Relaxed structures from a DFT study of interstitial Ag in Al7BN8 (Cm)

They can include metastable forms and reference structures, such as a clean host or a free molecule. Learned potentials proposed many of the starting structures, and made any amorphous part.

A periodic cell (AgAl42B6N48, charge +4, net moment 1 μB), relaxed in DD-RSH-CAM with forces of up to 0.15 eV/Å left:
97
Lattice="9.7657 0 0.0055 4.8829 -9.1373 0.0027 -0.0177 0 -10.5579" pbc="T T T"
Al 4.83 -3.041 -10.553
Al 4.889 -6.23 -10.515
N 12.826 -6.15 -10.538
Al 9.736 -0.063 -10.537
N 3.132 -0.05 -10.514
Al 5.01 -0.041 -10.516
Al 2.507 -4.552 -9.865
N 5.448 -4.631 -9.78
Al 2.467 -1.525 -9.655
N 5.452 -7.711 -9.599
Al 7.335 -7.728 -9.611
N 10.347 -7.629 -9.604
Al 12.208 -7.623 -9.617
N 10.322 -4.663 -9.62
N 5.499 -1.596 -9.604
Al 7.372 -1.614 -9.639
N 10.357 -1.565 -9.625
Ag 8.145 -4.492 -8.61
N 2.926 -4.379 -8.066
Al 4.763 -4.702 -8.027
Al 4.886 -1.481 -7.884
N 7.92 -7.751 -7.789
Al 4.936 -7.68 -7.832
Al 9.818 -7.689 -7.841
Al 10.815 -4.69 -7.821
Al 9.958 -1.552 -7.832
N 3.013 -1.312 -7.788
N 12.793 -7.532 -7.716
N 8.046 -1.573 -7.714
N 6.744 -3.56 -7.23
N 5.427 -3.205 -7.088
N 5.462 -6.112 -7.033
N 10.468 -3.101 -6.971
Al 2.565 -2.907 -6.968
N 5.557 -0.062 -6.973
N 0.857 -0.013 -6.975
B 2.459 -0.02 -6.961
Al 7.244 -6.332 -6.857
N 10.693 -6.283 -6.902
Al 7.384 -0.006 -6.914
B 12.158 -6.579 -6.71
B 7.691 -2.6 -6.712
N 7.886 -9.133 -5.395
N 12.759 -6.18 -5.377
Al 4.885 -6.111 -5.271
N 8.006 -2.889 -5.322
Al 4.894 -0.03 -5.25
N 12.916 -9.103 -5.216
N 8.007 -6.058 -5.247
Al 9.882 -6.113 -5.2
N 3.129 -3.061 -5.245
Al 4.962 -3.073 -5.194
Al 9.896 -3.044 -5.224
Al 0.149 -0.004 -5.228
Al 2.504 -4.569 -4.361
N 5.53 -4.607 -4.375
N 10.415 -4.576 -4.356
N 10.364 -7.67 -4.319
Al 12.246 -7.681 -4.271
N 5.516 -7.585 -4.339
Al 7.383 -7.604 -4.341
Al 7.417 -4.521 -4.347
Al 2.528 -1.55 -4.349
N 5.538 -1.541 -4.343
N 10.438 -1.53 -4.33
Al 7.414 -1.404 -4.292
Al 4.939 -7.689 -2.58
Al 5.001 -4.59 -2.604
Al 9.849 -4.536 -2.584
N 8.003 -4.343 -2.602
Al 4.996 -1.572 -2.554
Al 9.899 -1.508 -2.568
N 12.808 -7.73 -2.466
N 7.914 -7.614 -2.51
Al 9.86 -7.637 -2.544
N 3.095 -4.486 -2.533
N 3.093 -1.701 -2.533
N 7.978 -1.213 -2.507
Al 7.482 -2.793 -1.814
B 12.245 -9.103 -1.686
N 5.79 -6.168 -1.681
N 10.402 -6.087 -1.729
Al 12.24 -6.1 -1.72
N 5.642 -3.115 -1.666
B 2.492 -3.029 -1.75
N 10.647 -3.045 -1.735
Al 2.517 -0.135 -1.67
N 0.69 -0.015 -1.683
N 5.725 -0.025 -1.708
B 7.265 -6.657 -1.593
Al 6.952 -4.669 -0.426
N 7.864 -6.3 -0.257
N 2.986 -3.016 -0.22
N 7.862 -0.032 -0.07
Al 9.766 -6.167 -0.019
N 8.002 -3.105 -0.036
Al 9.897 -3.088 -0.003

A periodic cell (AgAl42B6N48, charge +3), relaxed in DD-RSH-CAM with forces of up to 0.14 eV/Å left:
97
Lattice="9.7657 0 0.0055 4.8829 -9.1373 0.0027 -0.0177 0 -10.5579" pbc="T T T"
N 12.84 -6.15 -10.533
N 3.133 -0.01 -10.532
Al 5.01 -0.026 -10.531
Al 9.746 -0.046 -10.547
Al 7.082 -4.65 -10.332
Al 2.554 -4.534 -9.877
N 5.379 -4.612 -9.752
Al 2.48 -1.489 -9.668
N 5.456 -7.687 -9.623
Al 7.345 -7.673 -9.643
N 10.351 -7.625 -9.597
Al 12.215 -7.625 -9.606
N 10.387 -4.647 -9.614
N 5.504 -1.594 -9.639
Al 7.37 -1.605 -9.629
N 10.358 -1.55 -9.614
Ag 8.525 -4.229 -8.388
N 2.961 -4.335 -8.072
Al 4.769 -4.686 -7.983
Al 4.954 -1.541 -7.894
Al 4.951 -7.69 -7.846
N 7.876 -7.659 -7.786
Al 9.778 -7.691 -7.841
Al 10.934 -4.724 -7.802
Al 9.932 -1.562 -7.819
N 3.05 -1.286 -7.812
N 12.796 -7.582 -7.708
N 7.993 -1.672 -7.654
N 5.514 -3.244 -7.08
B 7.349 -9.108 -6.974
N 5.393 -6.137 -7.034
N 6.879 -3.928 -7.039
N 10.473 -3.124 -6.969
Al 2.579 -2.86 -6.978
N 5.551 -0.071 -6.994
N 0.852 -0.03 -6.989
N 10.719 -6.307 -6.904
Al 7.195 -6.062 -6.911
Al 7.378 -0.061 -6.898
B 12.168 -6.635 -6.692
B 7.661 -2.768 -6.63
N 7.89 -9.131 -5.417
N 12.753 -6.205 -5.363
Al 4.876 -6.135 -5.271
N 8.019 -6.064 -5.289
N 3.129 -3.059 -5.257
Al 4.894 -0.034 -5.271
N 12.916 -9.134 -5.199
Al 9.879 -6.13 -5.213
Al 4.981 -3.099 -5.229
Al 9.908 -3.049 -5.203
N 8.026 -2.909 -5.213
Al 0.151 -0.014 -5.235
N 5.522 -7.604 -4.359
Al 7.396 -7.589 -4.386
Al 2.507 -4.571 -4.366
N 5.509 -4.626 -4.374
Al 7.391 -4.582 -4.379
Al 2.537 -1.538 -4.356
N 5.526 -1.543 -4.367
N 10.376 -7.679 -4.329
Al 12.251 -7.708 -4.261
N 10.411 -4.593 -4.347
N 10.449 -1.532 -4.33
Al 7.402 -1.422 -4.259
Al 4.98 -7.666 -2.583
Al 9.844 -7.635 -2.557
N 7.928 -7.513 -2.557
Al 4.979 -4.59 -2.592
Al 9.852 -4.61 -2.576
Al 4.976 -1.557 -2.581
Al 9.887 -1.512 -2.567
N 12.825 -7.779 -2.466
N 7.928 -4.701 -2.532
N 3.063 -4.476 -2.536
N 3.068 -1.657 -2.539
N 7.962 -1.351 -2.471
B 7.358 -6.205 -1.798
N 10.606 -3.067 -1.756
B 2.48 -3.021 -1.775
Al 7.427 -2.996 -1.787
N 5.724 -6.128 -1.747
N 10.43 -6.116 -1.708
Al 12.261 -6.13 -1.716
N 5.592 -3.078 -1.728
N 0.686 -0.017 -1.693
Al 2.519 -0.018 -1.701
N 5.727 -0.029 -1.721
B 7.354 -0.016 -1.676
N 7.881 -6.207 -0.232
N 2.979 -2.994 -0.242
Al 4.851 -3.027 -0.053
N 7.868 -0.041 -0.059
Al 4.932 -6.214 -0.029
Al 9.777 -6.153 0.002
N 8.027 -3.092 -0.007
Al 9.94 -3.073 -0.008

A periodic cell (AgAl42B6N48, charge +2, net moment 1 μB), relaxed in DD-RSH-CAM:
97
Lattice="9.7657 0 0.0055 4.8829 -9.1373 0.0027 -0.0177 0 -10.5579" pbc="T T T"
N 3.155 -0.014 -10.553
Al 9.893 -9.12 -10.532
Al 5.009 -6.126 -10.536
N 12.92 -6.096 -10.549
Al 4.903 -3.054 -10.541
N 8.02 -3.053 -10.474
Al 9.941 -3.054 -10.55
Al 7.375 -4.716 -9.802
Al 7.374 -1.392 -9.803
Al 2.542 -4.593 -9.702
N 10.462 -4.609 -9.715
Al 2.543 -1.519 -9.703
N 10.462 -1.499 -9.713
N 5.502 -7.654 -9.616
Al 7.387 -7.694 -9.634
N 10.385 -7.59 -9.613
Al 12.27 -7.553 -9.632
N 5.508 -4.562 -9.61
N 5.509 -1.546 -9.609
N 8.16 -5.083 -8.145
N 8.162 -1.027 -8.144
Al 10 -4.745 -7.953
Al 10.003 -1.364 -7.951
Al 4.903 -4.655 -7.863
Ag 7.983 -3.053 -7.91
Al 4.903 -1.455 -7.862
N 7.935 -7.875 -7.768
Al 9.837 -7.65 -7.843
Al 4.956 -7.597 -7.847
N 12.817 -7.376 -7.767
N 3.013 -4.662 -7.808
N 3.015 -1.452 -7.809
N 10.278 -3.056 -7.061
N 5.764 -9.092 -6.973
B 7.354 -9.127 -6.967
Al 12.268 -8.992 -6.983
Al 7.384 -6.256 -6.988
N 10.647 -6.152 -6.971
N 5.553 -6.088 -6.969
B 12.236 -6.121 -6.964
Al 2.441 -3.056 -7.008
N 5.554 -0.021 -6.97
N 5.614 -3.054 -6.828
B 6.798 -3.056 -6.148
N 12.749 -6.082 -5.385
N 2.982 -0.029 -5.39
Al 4.988 -9.134 -5.254
Al 4.868 -6.105 -5.258
N 7.99 -6.102 -5.255
Al 9.872 -6.113 -5.252
Al 9.768 -3.054 -5.266
Al 4.867 -0.006 -5.259
N 7.989 -0.006 -5.253
N 2.983 -3.055 -5.246
N 7.767 -3.056 -5.192
Al 4.776 -3.054 -5.026
N 5.493 -7.598 -4.36
Al 7.37 -7.618 -4.368
N 10.376 -7.649 -4.359
Al 12.253 -7.628 -4.364
N 10.321 -4.556 -4.365
N 10.322 -1.553 -4.363
N 5.456 -4.603 -4.311
Al 12.195 -4.571 -4.34
Al 2.43 -1.539 -4.346
N 5.456 -1.506 -4.31
Al 7.326 -4.73 -4.226
Al 7.326 -1.381 -4.227
Al 4.955 -7.635 -2.587
Al 9.839 -7.611 -2.585
Al 9.844 -4.595 -2.564
Al 9.845 -1.513 -2.563
N 12.803 -7.74 -2.544
N 7.922 -7.511 -2.548
N 7.93 -4.719 -2.47
Al 4.941 -4.58 -2.519
N 3.031 -4.442 -2.527
N 3.028 -1.669 -2.526
Al 4.939 -1.528 -2.519
N 7.931 -1.394 -2.47
N 10.599 -3.054 -1.754
N 5.559 -9.135 -1.734
N 10.598 -9.127 -1.725
B 12.238 -9.074 -1.72
B 7.356 -6.178 -1.722
N 5.715 -6.117 -1.729
N 10.441 -6.11 -1.732
Al 12.272 -6.103 -1.704
B 2.47 -3.057 -1.741
N 5.563 -3.053 -1.697
Al 7.395 -3.057 -1.688
Al 2.506 -0.008 -1.709
N 12.768 -9.049 -0.224
N 7.885 -6.199 -0.227
N 3.038 -3.057 -0.159
Al 4.91 -9.131 -0.022
Al 9.792 -6.114 -0.019

A periodic cell (AgAl42B6N48, charge +1), relaxed in DD-RSH-CAM with forces of up to 0.21 eV/Å left:
97
Lattice="9.7657 0 0.0055 4.8829 -9.1373 0.0027 -0.0177 0 -10.5579" pbc="T T T"
Al 4.959 -6.087 -10.518
Al 9.72 -6.088 -10.517
N 12.841 -6.089 -10.516
Al 4.837 -3.051 -10.52
N 7.957 -3.051 -10.519
Al 9.841 -3.054 -10.515
N 2.97 -0.001 -10.483
Al 9.73 -0.003 -10.542
N 7.723 -0.001 -10.446
Al 4.776 -0.001 -10.303
N 5.409 -7.64 -9.622
Al 7.287 -7.628 -9.598
N 10.304 -7.579 -9.559
Al 2.453 -4.575 -9.635
Al 7.336 -4.564 -9.632
N 10.341 -4.591 -9.615
N 5.458 -4.549 -9.619
N 5.42 -1.56 -9.563
Al 2.404 -1.511 -9.601
N 10.292 -1.501 -9.619
Al 12.173 -7.48 -9.501
Al 7.29 -1.66 -9.505
N 7.877 -7.75 -7.773
Al 4.923 -7.599 -7.826
Al 9.789 -7.611 -7.779
N 3.003 -4.678 -7.814
Al 4.921 -4.583 -7.844
Al 9.803 -4.558 -7.841
N 7.886 -4.46 -7.811
Al 4.906 -1.529 -7.782
Al 9.806 -1.541 -7.824
N 2.995 -1.388 -7.776
N 12.774 -7.464 -7.74
N 7.892 -1.675 -7.743
N 5.523 -6.085 -6.988
Al 7.356 -6.092 -6.961
N 10.561 -6.074 -6.982
B 12.206 -6.022 -6.984
N 5.677 -3.066 -6.986
B 7.323 -3.115 -6.987
N 10.405 -3.055 -6.986
Al 2.472 -3.046 -6.964
N 0.803 -0.001 -7.015
B 2.436 -0.001 -6.989
N 5.529 -0.001 -6.961
Al 7.366 -0.001 -6.961
N 12.734 -5.998 -5.489
N 7.852 -3.141 -5.493
N 3.009 -0.001 -5.409
Al 4.875 -6.082 -5.271
Al 9.758 -3.058 -5.268
Al 0.152 -0.002 -5.257
N 8.017 -6.096 -5.246
Al 9.874 -6.07 -5.229
Al 4.99 -3.071 -5.232
N 3.134 -3.043 -5.249
Al 4.893 0 -5.242
N 8.009 -0.002 -5.221
Al 12.248 -7.482 -4.508
Al 7.364 -1.659 -4.512
N 5.562 -7.587 -4.411
Al 7.41 -7.602 -4.384
N 10.444 -1.553 -4.407
Al 2.526 -1.538 -4.387
N 10.376 -7.629 -4.308
N 5.486 -4.6 -4.317
Al 7.372 -4.632 -4.332
Al 2.489 -4.506 -4.335
N 10.369 -4.54 -4.314
N 5.492 -1.51 -4.312
N 13.02 -7.1 -2.854
N 8.135 -2.041 -2.859
Ag 7.893 -0.004 -2.671
Al 5.077 -7.483 -2.642
Al 9.958 -1.659 -2.639
Al 9.784 -7.555 -2.544
N 7.893 -7.532 -2.5
N 7.916 -4.829 -2.47
Al 4.935 -4.553 -2.546
Al 9.819 -4.587 -2.542
N 3.032 -4.311 -2.473
N 3.01 -1.609 -2.502
Al 4.901 -1.584 -2.547
N 5.746 -6.054 -1.682
B 7.341 -6.089 -1.678
N 10.424 -6.097 -1.67
Al 12.259 -5.937 -1.7
Al 7.376 -3.203 -1.703
N 10.629 -3.085 -1.678
B 2.458 -3.049 -1.682
N 5.541 -3.043 -1.674
N 0.558 -0.003 -1.749
Al 2.436 -0.002 -1.686
N 5.548 0.001 -1.492
B 6.855 0 -0.972
N 7.852 -6.114 -0.086
N 2.969 -3.026 -0.088

A periodic cell (AgAl42B6N48, net moment 1 μB), relaxed in DD-RSH-CAM:
97
Lattice="9.7657 0 0.0055 4.8829 -9.1373 0.0027 -0.0177 0 -10.5579" pbc="T T T"
Al 9.784 -6.099 -10.547
Al 9.883 -3.029 -10.538
Al 4.996 -0.025 -10.534
Al 12.26 -7.728 -9.809
Al 2.496 -4.462 -9.832
N 5.573 -7.642 -9.728
Al 7.42 -7.636 -9.688
N 5.584 -4.555 -9.741
Al 7.424 -4.561 -9.699
N 10.382 -7.603 -9.614
N 10.382 -4.589 -9.621
N 5.485 -1.562 -9.628
Al 7.373 -1.583 -9.643
Al 2.495 -1.483 -9.635
N 10.372 -1.492 -9.632
N 3.317 -3.998 -8.251
N 13.036 -8.148 -8.187
Al 5.067 -7.736 -7.959
Al 5.091 -4.449 -7.97
Ag 12.755 -6.079 -7.902
Al 4.918 -1.522 -7.856
Al 9.815 -1.535 -7.86
N 7.9 -7.702 -7.814
Al 9.805 -7.652 -7.828
N 7.889 -4.492 -7.818
Al 9.791 -4.535 -7.838
N 7.911 -1.786 -7.783
N 3.016 -1.283 -7.765
N 5.44 -6.093 -7.048
Al 7.319 -6.1 -6.992
Al 2.485 -2.97 -7.01
N 5.753 -3.015 -6.995
B 7.339 -3.044 -7
N 10.407 -3.041 -6.994
Al 7.372 -0.148 -7.025
N 0.86 -0.033 -7
B 2.453 -0.021 -6.999
N 5.536 -0.01 -6.989
N 10.404 -6.091 -6.811
B 11.693 -5.687 -6.209
N 7.85 -9.115 -5.394
N 7.854 -3.073 -5.397
Al 4.827 -6.088 -5.29
Al 9.741 -3.05 -5.279
N 3.118 -3.02 -5.269
Al 4.989 -3.04 -5.273
Al 0.091 -0.008 -5.282
Al 4.855 -0.009 -5.277
N 7.978 -0.012 -5.284
N 7.868 -6.097 -5.229
N 12.625 -6.11 -5.154
Al 9.678 -6.116 -5.079
N 5.424 -7.594 -4.378
Al 7.298 -7.603 -4.353
N 5.436 -4.591 -4.373
Al 7.308 -4.587 -4.354
Al 2.474 -1.526 -4.397
N 5.487 -1.503 -4.371
Al 7.361 -1.518 -4.393
N 10.361 -1.547 -4.375
N 10.311 -7.663 -4.313
Al 12.187 -7.733 -4.295
N 10.316 -4.543 -4.319
Al 2.443 -4.439 -4.293
Al 4.933 -7.642 -2.588
Al 4.942 -4.551 -2.584
N 3.021 -1.63 -2.572
Al 4.941 -1.538 -2.599
Al 9.822 -1.516 -2.6
N 7.907 -1.423 -2.569
N 12.783 -7.785 -2.509
Al 9.808 -7.625 -2.537
N 7.895 -7.486 -2.523
N 7.896 -4.708 -2.525
Al 9.808 -4.573 -2.54
N 3.026 -4.415 -2.514
N 5.701 -6.099 -1.775
B 2.463 -2.987 -1.754
B 7.339 -6.102 -1.746
N 10.429 -6.097 -1.715
Al 12.265 -6.1 -1.737
N 5.538 -3.039 -1.737
Al 7.371 -3.049 -1.714
N 10.574 -3.033 -1.742
B 7.344 -0.061 -1.749
N 0.655 -0.014 -1.744
Al 2.488 -0.007 -1.712
N 5.691 -0.022 -1.736
N 2.979 -2.963 -0.271
N 7.865 -0.09 -0.253
N 7.918 -6.101 -0.165
Al 5.051 -6.099 -0.015
N 12.915 -6.099 -0.01
Al 4.883 -3.049 -0.015
N 8.042 -3.049 -0.003
Al 0.005 -0.008 -0.023
N 3.154 -0.01 0.003

A periodic cell (AgAl42B6N48, charge -1), relaxed in DD-RSH-CAM with forces of up to 0.17 eV/Å left:
97
Lattice="9.7657 0 0.0055 4.8829 -9.1373 0.0027 -0.0177 0 -10.5579" pbc="T T T"
Al 9.795 -6.103 -10.54
N 12.909 -6.087 -10.544
Al 4.81 -3.064 -10.489
N 8.039 -3.044 -10.548
Al 9.896 -3.024 -10.544
N 3.139 -0.044 -10.538
Al 4.999 -0.035 -10.522
Al 12.258 -7.736 -9.79
Al 2.497 -4.416 -9.839
N 5.584 -7.65 -9.728
Al 7.428 -7.659 -9.676
N 5.637 -4.579 -9.746
Al 7.461 -4.567 -9.687
N 10.378 -7.606 -9.607
N 10.388 -4.584 -9.621
Al 2.541 -1.558 -9.587
Al 7.382 -1.577 -9.626
N 5.508 -1.55 -9.621
N 10.395 -1.507 -9.618
N 3.514 -3.551 -8.52
N 13.061 -8.187 -8.21
Al 5.065 -7.743 -7.958
Ag 12.876 -5.973 -8.022
Al 5.116 -4.391 -7.995
Al 4.865 -1.571 -7.867
N 7.881 -7.682 -7.801
Al 9.788 -7.665 -7.813
Al 9.84 -4.578 -7.817
N 7.913 -4.485 -7.8
N 7.931 -1.794 -7.765
Al 9.832 -1.534 -7.847
N 2.986 -1.209 -7.707
N 5.42 -6.07 -7.058
Al 2.521 -2.989 -7.069
B 7.323 -9.129 -6.967
Al 7.318 -6.082 -6.978
N 10.433 -3.056 -6.994
N 5.783 -3.015 -6.97
B 7.363 -3.05 -6.987
Al 7.366 -0.151 -7.03
N 0.844 -0.015 -6.975
N 5.524 -0.036 -6.992
N 10.337 -6.144 -6.773
B 11.735 -5.803 -6.404
N 7.84 -9.099 -5.37
N 7.863 -3.075 -5.377
Al 4.778 -6.08 -5.299
N 3.105 -3.052 -5.296
Al 9.744 -3.056 -5.281
Al 4.983 -3.048 -5.268
Al 0.068 0 -5.273
Al 4.846 -0.017 -5.276
N 7.956 -0.007 -5.273
N 7.851 -6.098 -5.206
N 12.568 -6.114 -5.176
Al 9.678 -6.129 -5.072
N 5.402 -7.585 -4.373
N 5.425 -4.594 -4.363
Al 2.466 -1.533 -4.425
N 5.473 -1.515 -4.358
Al 7.349 -1.52 -4.387
N 10.351 -1.545 -4.38
N 10.292 -7.68 -4.291
Al 12.164 -7.717 -4.287
Al 7.282 -7.6 -4.334
Al 7.299 -4.59 -4.342
Al 2.427 -4.477 -4.306
N 10.306 -4.546 -4.319
Al 4.924 -7.646 -2.58
Al 4.931 -4.547 -2.57
N 3.008 -1.633 -2.607
Al 4.927 -1.552 -2.581
Al 9.807 -1.519 -2.605
N 7.892 -1.427 -2.562
N 12.777 -7.784 -2.499
Al 9.797 -7.635 -2.523
N 7.884 -7.495 -2.502
N 7.883 -4.712 -2.509
Al 9.795 -4.575 -2.544
N 3.015 -4.434 -2.537
N 5.699 -6.104 -1.771
B 2.445 -2.993 -1.795
N 10.551 -3.036 -1.765
B 7.339 -6.111 -1.732
N 10.426 -6.1 -1.712
Al 12.263 -6.098 -1.728
Al 7.352 -3.052 -1.687
N 5.518 -3.045 -1.695
B 7.34 -0.064 -1.738
N 0.649 -0.023 -1.739
Al 2.484 -0.033 -1.698
N 5.685 -0.027 -1.725
N 2.942 -2.97 -0.364
N 7.87 -0.087 -0.256
N 7.934 -6.117 -0.155
Al 5.075 -6.104 -0.009
Al 0.014 -0.021 -0.004

A periodic cell (AgAl42B6N48, charge +1), relaxed in HSE06 with forces of up to 0.17 eV/Å left:
97
Lattice="9.7657 0 0.0055 4.8829 -9.1373 0.0027 -0.0177 0 -10.5579" pbc="T T T"
N 8.009 -9.136 -10.526
Al 5.028 -6.093 -10.535
Al 9.763 -6.092 -10.519
N 12.885 -6.093 -10.499
Al 4.865 -3.037 -10.548
N 8.009 -3.049 -10.525
Al 9.866 -3.022 -10.508
Al 4.983 -0.026 -10.511
Al 9.748 -0.011 -10.545
Al 12.232 -7.749 -9.794
Al 2.468 -4.438 -9.798
N 5.554 -7.644 -9.689
Al 7.403 -7.63 -9.661
Al 7.404 -4.556 -9.661
N 5.554 -4.542 -9.689
N 10.363 -7.6 -9.589
N 10.364 -4.584 -9.588
N 5.479 -1.555 -9.594
Al 7.365 -1.585 -9.609
Al 2.482 -1.462 -9.611
N 10.362 -1.492 -9.591
N 13.006 -8.125 -8.133
N 3.241 -4.063 -8.136
Ag 12.77 -6.095 -7.963
Al 5.071 -7.746 -7.918
Al 5.072 -4.441 -7.918
N 7.883 -7.702 -7.777
Al 9.777 -7.668 -7.821
N 7.883 -4.485 -7.777
Al 9.777 -4.517 -7.821
Al 4.926 -1.507 -7.823
Al 9.81 -1.541 -7.82
N 3.024 -1.265 -7.75
N 7.907 -1.784 -7.748
N 5.432 -6.094 -7.021
Al 7.309 -6.094 -6.959
N 5.738 -3.007 -6.96
B 7.334 -3.047 -6.957
Al 2.481 -2.892 -6.98
Al 7.364 -0.156 -6.978
N 0.856 -0.04 -6.961
B 2.451 0 -6.96
N 10.413 -9.131 -6.948
N 10.413 -3.054 -6.948
N 10.421 -6.091 -6.772
B 11.742 -6.092 -6.267
N 7.841 -9.116 -5.365
N 7.841 -3.07 -5.367
Al 4.849 -6.094 -5.263
N 7.862 -6.093 -5.2
N 12.616 -6.093 -5.163
N 3.085 -3.045 -5.242
Al 4.968 -3.04 -5.239
Al 9.727 -3.045 -5.237
Al 0.085 -0.008 -5.242
Al 4.844 -0.003 -5.239
N 7.968 -0.004 -5.239
Al 9.671 -6.092 -5.024
Al 2.462 -1.529 -4.357
Al 7.346 -1.52 -4.354
N 10.313 -7.651 -4.281
N 5.417 -7.592 -4.341
Al 7.295 -7.604 -4.317
N 5.417 -4.594 -4.342
Al 7.295 -4.582 -4.317
N 10.313 -4.533 -4.28
N 5.467 -1.501 -4.34
N 10.35 -1.546 -4.337
Al 12.184 -7.747 -4.226
Al 2.418 -4.438 -4.23
Al 4.928 -1.536 -2.565
Al 9.811 -1.513 -2.562
N 12.782 -7.77 -2.459
Al 4.931 -7.633 -2.547
Al 9.797 -7.621 -2.499
N 7.886 -7.478 -2.492
N 7.885 -4.706 -2.492
Al 4.931 -4.553 -2.547
Al 9.796 -4.564 -2.499
N 3.017 -4.416 -2.463
N 3.011 -1.634 -2.535
N 7.894 -1.413 -2.533
N 5.695 -6.092 -1.736
B 7.328 -6.093 -1.708
N 10.421 -6.092 -1.679
Al 12.259 -6.093 -1.682
B 2.449 -2.978 -1.715
N 5.531 -3.038 -1.708
Al 7.365 -3.046 -1.683
N 10.572 -3.028 -1.704
B 7.332 -0.069 -1.713
N 0.648 -0.01 -1.711
Al 2.481 -0.002 -1.686
N 5.688 -0.019 -1.707
N 2.977 -2.95 -0.218
N 7.86 -0.099 -0.216
N 7.897 -6.093 -0.131

A periodic cell (AgAl42B6N48, charge +2, atomic moments summing to 0.8 μB), relaxed in r2SCAN with forces of up to 0.19 eV/Å left:
97
Lattice="9.7657 0 0.0055 4.8829 -9.1373 0.0027 -0.0177 0 -10.5579" pbc="T T T"
N 3.157 -0.016 -10.552
Al 9.894 -9.125 -10.528
Al 5.01 -6.122 -10.531
N 12.921 -6.095 -10.548
Al 4.901 -3.055 -10.54
N 8.025 -3.055 -10.486
Al 7.375 -4.711 -9.808
Al 7.375 -1.4 -9.807
Al 2.545 -4.591 -9.697
N 10.461 -4.608 -9.714
Al 2.545 -1.52 -9.696
N 10.461 -1.501 -9.713
N 5.507 -7.654 -9.615
Al 7.392 -7.692 -9.634
N 10.39 -7.592 -9.613
Al 12.274 -7.556 -9.631
N 5.513 -4.557 -9.607
N 5.513 -1.552 -9.607
N 8.152 -5.077 -8.141
N 8.153 -1.035 -8.139
Al 9.997 -4.733 -7.948
Al 4.907 -4.64 -7.856
Ag 7.94 -3.056 -7.911
Al 4.907 -1.468 -7.856
Al 9.997 -1.377 -7.946
N 7.938 -7.872 -7.773
Al 9.837 -7.65 -7.845
Al 4.955 -7.595 -7.847
N 12.821 -7.375 -7.771
N 3.014 -4.655 -7.812
N 3.017 -1.459 -7.813
N 10.288 -3.057 -7.056
N 5.757 -9.091 -6.973
B 7.351 -9.126 -6.967
Al 12.265 -8.993 -6.982
Al 7.382 -6.255 -6.984
N 10.639 -6.152 -6.969
N 5.552 -6.083 -6.967
B 12.232 -6.12 -6.965
Al 2.435 -3.055 -7.006
N 5.552 -0.023 -6.967
N 5.594 -3.052 -6.822
B 6.823 -3.055 -6.189
N 12.748 -6.082 -5.38
N 2.981 -0.03 -5.386
Al 4.985 -9.132 -5.254
Al 4.868 -6.102 -5.255
N 7.989 -6.102 -5.254
Al 9.868 -6.114 -5.25
Al 9.759 -3.054 -5.267
Al 4.867 -0.008 -5.255
N 7.989 -0.007 -5.254
N 2.982 -3.057 -5.246
N 7.768 -3.056 -5.185
Al 4.781 -3.054 -5.033
N 10.377 -7.65 -4.358
N 5.495 -7.597 -4.36
Al 7.371 -7.62 -4.365
Al 12.253 -7.627 -4.362
N 10.319 -4.555 -4.365
N 10.321 -1.552 -4.365
N 5.46 -4.602 -4.314
Al 12.194 -4.573 -4.339
Al 2.43 -1.539 -4.345
N 5.462 -1.506 -4.313
Al 7.329 -4.722 -4.232
Al 7.331 -1.389 -4.231
Al 4.954 -7.634 -2.586
Al 9.838 -7.612 -2.583
Al 9.842 -4.594 -2.564
Al 9.843 -1.516 -2.564
N 12.806 -7.733 -2.547
N 7.924 -7.516 -2.549
N 7.933 -4.713 -2.47
Al 4.941 -4.581 -2.522
N 3.033 -4.446 -2.53
N 3.033 -1.665 -2.53
Al 4.941 -1.528 -2.523
N 7.935 -1.397 -2.47
N 10.597 -3.054 -1.757
N 5.56 -9.136 -1.734
N 10.594 -9.128 -1.725
B 12.239 -9.07 -1.719
B 7.356 -6.178 -1.723
N 5.711 -6.116 -1.727
N 10.442 -6.109 -1.731
Al 12.276 -6.101 -1.707
B 2.47 -3.056 -1.742
N 5.562 -3.054 -1.697
Al 7.398 -3.055 -1.692
Al 2.51 -0.011 -1.71
N 12.774 -9.046 -0.219
N 7.89 -6.204 -0.223
N 3.038 -3.055 -0.156
Al 4.914 -9.132 -0.019
Al 9.795 -6.116 -0.016
Al 9.958 -3.055 0.004
